Calculated properties

Q: What does DFT (r2SCAN) give for the (101) surface of V-Cr-Ga-Sn compound V₃Cr₂GaSn₂ (I4/m, No. 87)?
A: The work function Φ is 4.05 eV.

Task: estimate the r2SCAN+rVV10 result for the GeMn₂Te₂V (100) surface (Cmcm, No. 63).
Answer: work function Φ 4.52 eV

Task: estimate the DFT (r2SCAN) result for the (111) surface of iron palladium boride Fe₂Pd₆B (Fm3̄m, No. 225).
Answer: work function Φ 4.83 eV

Task: estimate the DFT (r2SCAN) result for the (201̄) surface of zirconium iridium silicide Zr₄IrSi₄ (C2/m, No. 12).
Answer: work function Φ 4.00 eV

Q: What does DFT (r2SCAN) give for the (110) surface of Fe2RhGe (F-43m)?
A: The work function Φ is 4.72 eV.

Task: estimate the DFT (r2SCAN) result for the (112) surface of vanadium nickel silicide VNiSi (Pnma, No. 62).
Answer: work function Φ 4.73 eV

Q: What does DFT (r2SCAN) give for the (101) surface of nickel gallium arsenide Ni₃Ga₂As (Pnma, No. 62) (no spin)?
A: The work function Φ is 4.66 eV.

Task: estimate the DFT (r2SCAN) result for the (301) surface of Lu-Mn-Al compound LuMn₂Al₄ (I4/mmm, No. 139).
Answer: work function Φ 3.92 eV